Calculated properties

compound  space group  case  functional  remark  result
AsP  R-3m  -  r2SCAN+rVV10  -  mean phonon frequency (As) 159 cm-1; mean phonon frequency (P) 268 cm-1
BaAg2SiTe2Se2  #5  -  r2SCAN+rVV10  -  nearest neighbours (Si–Se) 2.28 Å; nearest neighbours (Si–Te) 2.51 Å; nearest neighbours (Ag–Se) 2.62 Å; nearest neighbours (Ba–Se) 3.43 Å
Ag2MgGeSe4  #82  -  r2SCAN+rVV10  -  highest phonon frequency 306 cm-1; highest longitudinal phonon frequency at gamma 306 cm-1; mean phonon frequency 147 cm-1; Debye temperature of the mean phonon frequency 282 K; widest phonon gap 59 cm-1; zero point energy 27.3 meV/atom
HfZr2Pd4As4  Pm  -  HSE06+SOC  -  undoped carriers of each sign (300 K) 2.3e+20 per cm³; undoped carriers of each sign (600 K) 2.6e+20 per cm³; undoped carriers of each sign (900 K) 3.3e+20 per cm³
BaCuSi2P3  #11  -  r2SCAN+SOC  The undoped crystal's own electrons and holes change the coefficient by 10 μV/K or more up to 10¹⁸ per cm³ at 900 K, and the second set's often at heavier doping and lower temperature too. Those values hang on the gap, and on giving electrons and holes the same relaxation time. r2SCAN usually makes a gap too narrow. HSE06 gives these bands a gap of 1.13 eV  undoped conductivity over relaxation time (best conducting, 600 K) 0.0037 ×10¹⁸ per Ω m s; undoped conductivity over relaxation time (best conducting, 900 K) 0.078 ×10¹⁸ per Ω m s; undoped conductivity over relaxation time (second, 600 K) 0.0030 ×10¹⁸ per Ω m s; undoped conductivity over relaxation time (second, 900 K) 0.064 ×10¹⁸ per Ω m s; undoped conductivity over relaxation time (third, 600 K) 0.00083 ×10¹⁸ per Ω m s; undoped conductivity over relaxation time (third, 900 K) 0.020 ×10¹⁸ per Ω m s
GdTa7O19  P-6c2  -  r2SCAN and HSE06  -  strongest infrared line 271 cm-1; strongest infrared line's intensity 5736 km/mol; total infrared intensity 45887 km/mol; highest polar longitudinal frequency 1001 cm-1
α-sodium disulfide  -  -  r2SCAN  -  largest longitudinal e 0.06 C/m²; largest longitudinal d 1.7 pC/N; largest shear d 3.5 pC/N; size of hydrostatic d 0.0 pC/N; largest longitudinal g 36.2 mV m/N; largest thickness coupling k2 0.1 %
CaNb2O3(PO4)2  #15  hole carriers  HSE06+SOC  -  Seebeck coefficient at 300 K (doping 1e+18 per cm³) 648 μV/K; Seebeck coefficient at 300 K (doping 1e+19 per cm³) 450 μV/K; Seebeck coefficient at 300 K (doping 1e+20 per cm³) 255 μV/K; Seebeck coefficient at 300 K (doping 1e+21 per cm³) 77 μV/K